{"formula": "Zn3WS6", "sg": "Fm-3m", "xc": "PET-OMat-S (machine-learned potential)", "volume [Å³/atom]": 21.5}
{"formula": "Sn5Ge3O8", "sg": "Imm2", "case": "+0.75% biaxial strain in the (001) plane", "xc": "r²SCAN+rVV10", "longest distance from Ge to its first shell of neighbours [Å]": 2.068, "strain normal to the (001) plane [%]": -0.516}